When AlNbO4 (Pnc2) is calculated with Hartree-Fock (remark: without LO-TO splitting), the highest phonon wavenumber at q = 0 (without LO–TO splitting) is 953 cm^-1. When Cd4MgSe4Te (Imm2) is calculated with r2SCAN meta-GGA, the effective mass of electrons is 0.12 m_0. When hexagonal ZnLi₃ (P6̄m2, #187) is calculated with MACE-MPA-0 (machine-learned potential), the E_form is -0.05 eV per atom. When tetragonal AlAgYLa (P4mm, #99) (same cell size and shape as LaYAgZn) is calculated with DFT-LDA, the near-Fermi-level density of states (DOS, window half-width ≈ 0.2 eV) is 0.810 states/eV per atom and the ⟨vF⟩ is 2.763 10⁵ m/s. When tetragonal Pb₂AcLiSe₄ (I4/mmm, #139) is calculated with HSE06 hybrid DFT, the calculated minimum direct energy gap is 1.205 eV. When ScSi2 (Cmcm) (on the lattice of ScGe2) is calculated with DFT (PBEsol) (remark: without LO-TO splitting), the highest phonon wavenumber at q = 0 (without LO–TO splitting) is 386 cm^-1. When Nb5TiCN5 (P3m1) is calculated with PET-OMat-S (machine-learned potential) (remark: without LO-TO splitting), the highest phonon wavenumber at q = 0 (without LO–TO splitting) is 669 cm^-1. We ran HSE06 hybrid DFT on monoclinic Cd₂Ge₂BiAs₃ (C2, #5) and found that its volume per atom is 27.4 Å³/atom.